Calculated properties

When SnGe2SiS8 (P-4) is calculated with DFT (PBEsol), the softest optical mode frequency at q = 0 (negative if unstable) is 57.99 cm-1, the average high-frequency dielectric constant is 5.988, the Tr(κL)/3 at 300 K is 2.342 W/mK, the basal-plane (⊥ c) lattice thermal conductivity at T = 300 K is 2.249 W/mK, the c-axis κ_lat at 300 K is 2.527 W/mK and the isotopically pure lattice thermal conductivity κ_pure at 300 K, averaged over x, y and z is 2.367 W/mK.

We ran MS2 on cubic CaMgGa₂ (Fm3̄m, #225) (remark: doubtful: it includes the strain energy of another functional's geometry) and found that its E_f is -0.3 eV per atom.